Computed values

Crystal; Symmetry; Case; Functional; Remark; Result
corundum (aluminum oxide); -; chromium incorporated on the aluminum sublattice, charge 0, spin 3/2, about C3 symmetry, nucleus: O with 3 Al at 1.85 to 1.99 Å and 1 Cr at 1.99 Å, 1.99 Å from the atom with the most spin, mean of 3 alike; PBEsol on HSE06 geometries; -; "¹⁷O hyperfine coupling (A_xx + A_yy + A_zz)/3 1.09 MHz; ¹⁷O anisotropic HFCC A_aniso (A∥ = A_iso + 2A_aniso) 1.24 MHz; ¹⁷O quadrupole coupling constant 2.34 MHz; Voronoi spin population of the atom 0.021 electrons"
polar orthorhombic hafnia; Pca21; vacant oxygen site neighboring a vacant hafnium site, charge -3, spin 1/2, on the O site with 3 Hf at a mean 2.10 Å, about C1 symmetry, nucleus: O with 2 Hf at 1.93 to 1.99 Å, 3.16 Å from the atom with the most spin; DD-PBE0 on HSE06 geometries; the electron may be partly the host's own; "¹⁷O hyperfine coupling (A_xx + A_yy + A_zz)/3 -10.3 MHz; ¹⁷O anisotropic HFCC A_aniso (A∥ = A_iso + 2A_aniso) -1.46 MHz; ¹⁷O quadrupole coupling constant -0.94 MHz; Voronoi spin population of the atom 0.037 electrons"
α-quartz silica; -; gold incorporated on the silicon sublattice, charge -2, spin 1/2, about C1 symmetry, nucleus: O with 1 Si at 1.57 Å and 1 Au at 1.97 Å, 1.97 Å from the atom with the most spin, the higher in isotropic coupling's size of 2 such; HSE; -; "¹⁷O hyperfine coupling (A_xx + A_yy + A_zz)/3 -15.2 MHz; ¹⁷O anisotropic HFCC A_aniso (A∥ = A_iso + 2A_aniso) -9.12 MHz; ¹⁷O quadrupole coupling constant -4.83 MHz; nuclear quadrupole coupling asymmetry η 0.78; Voronoi spin population of the atom 0.056 electrons; s contribution to the site's PAW-sphere spin magnetisation 0.002 electrons"
monoclinic gallium(III) oxide; -; cobalt incorporated on the gallium sublattice, charge +1, spin 1/2, on the Ga site with 6 O at a mean 2.00 Å, about Cs symmetry, nucleus: O with 1 Co at 1.87 Å and 2 Ga at 1.87 to 1.99 Å, 1.87 Å from the atom with the most spin, mean of 2 alike; HSE; -; "¹⁷O hyperfine coupling (A_xx + A_yy + A_zz)/3 -2.83 MHz; ¹⁷O anisotropic HFCC A_aniso (A∥ = A_iso + 2A_aniso) 9.86 MHz; Voronoi spin population of the atom -0.023 electrons; site-projected net spin of p character (PAW sphere) -0.021 electrons"